First-principles data

Task: estimate the HSE06, of the electrons alone, at long wavelengths result for PbLa2Ti4O12 [Amm2].
Answer: birefringence magnitude 0.053 and refractive index n 2.320

Q: What does HSE06, of the electrons alone, at long wavelengths give for ZrTi3O8 [Pc]?
A: The birefringence magnitude is 0.092 and the refractive index n is 2.270.

Task: estimate the r²SCAN, of the electrons alone, at long wavelengths result for Hf3Ni3Sb4 [I-43d].
Answer: birefringence magnitude 0.000 and refractive index n 5.306

Task: estimate the r²SCAN, of the electrons alone, at long wavelengths result for TeSe4 [Cc].
Answer: birefringence magnitude 1.041 and refractive index n 3.215

Q: What does r²SCANh, of the electrons alone, at long wavelengths give for GaTh3N5 [P4/ncc]?
A: The birefringence magnitude is 0.014 and the refractive index n is 2.753.

Task: estimate the HSE06, on the structure from r²SCAN+U, of the electrons alone, at long wavelengths result for FeAl2O4 [I41/amd].
Answer: birefringence magnitude 0.045 and refractive index n 1.828
Experiment gives FeAl2O4 (hercynite, Fd-3m) a refractive index of 1.835 (at 589 nm).

Task: estimate the r²SCAN, of the electrons alone, at long wavelengths result for NaBi3S5 [C2/m].
Answer: birefringence magnitude 0.482 and refractive index n 3.164

Task: estimate the r²SCANh, of the electrons alone, at long wavelengths result for Zn3ZrTi2N6 [Cmc21].
Answer: birefringence magnitude 0.395 and refractive index n 2.902

Task: estimate the r²SCAN, of the electrons alone, at long wavelengths result for Rb3KBa4Ti4Nb4O24 [Cm].
Answer: birefringence magnitude 0.085 and refractive index n 2.233

Q: What does r²SCANh, of the electrons alone, at long wavelengths give for Ba2TiTa2O6(BO3)2 [R-3]?
A: The birefringence magnitude is 0.229 and the refractive index n is 1.922.

Q: What does r²SCAN, of the electrons alone, at long wavelengths give for TaO2Br [Cmcm]?
A: The birefringence magnitude is 0.353 and the refractive index n is 2.087.

Q: What does r²SCAN, of the electrons alone, at long wavelengths give for CsSn2I5 [Cmmm]?
A: The birefringence magnitude is 0.631 and the refractive index n is 2.889.

Task: estimate the HSEsol, of the electrons alone, at long wavelengths result for CsCuZnTiSe4 [Ama2].
Answer: birefringence magnitude 0.215 and refractive index n 2.211

Q: What does r²SCANh, of the electrons alone, at long wavelengths give for ZnAlON [I212121]?
A: The birefringence magnitude is 0.017 and the refractive index n is 2.013.

Task: estimate the HSE06, on the structure from r²SCAN, of the electrons alone, at long wavelengths result for GdB3O6 [R-3c].
Answer: birefringence magnitude 0.130 and refractive index n 1.616

Task: estimate the r²SCAN, of the electrons alone, at long wavelengths result for Hf2TiSiO8 [I-4].
Answer: birefringence magnitude 0.115 and refractive index n 2.172